Calculated properties

We ran r2SCAN+rVV10 on an isolated Cu adatom on 2 ML of pseudomorphic Cu on Ir(111) (remark: the added element's arrangement is assumed) and found that its distance to the nearest Cu atom (at the easiest hop's saddle) is 2.30 Å, its height above the clean surface's outermost atom (at the easiest hop's saddle) is 1.63 Å, its Bader charge (at the easiest hop's saddle) is -0.05 e and its magnitude of its Hirshfeld spin moment (at the easiest hop's saddle) is 0.00 μB. When a single Cu adatom on Cu(111) with Ag in a quarter of its top layer is calculated with r2SCAN+rVV10 (remark: the added element's arrangement is assumed), the distance to the nearest Cu atom (at its lowest site) is 2.36 Å, the height above the clean surface's outermost atom (at its lowest site) is 1.39 Å, the Bader charge (at its lowest site) is 0.04 e and the magnitude of its Hirshfeld spin moment (at its lowest site) is 0.00 μB.